Simulation summary

[r2SCAN] SnP2O7 (R-3): shear modulus = 45 GPa, Young's modulus = 109 GPa
[r2SCAN+U] rutile FeF2 (P42/mnm): net moment = 0.00 μB/atom; vs expt.: FeF2 (amorphous): saturation moment per atom 1.3 μB (film, approximate; saturated at high field, below 21 K, magnetization)